Task: estimate the DFT-PBE result for NbReSi4 (C2/m) (+1.6% biaxial strain in the (001) plane).
Answer: volume 14.2 A^3/atom

Task: estimate the DFT-PBEsol result for monoclinic ordered In0.375Ga0.25Al0.375P (Cm, #8) ((001)-plane biaxial strain: +0.75%).
Answer: volume 22.3 A^3/atom